First-principles data

compound & space group & functional & average distance from the Cr site to its first coordination shell [Å] \\
\hline
C3H6CrN2O6 & P21/m & r2SCAN+rVV10 & 1.560 \\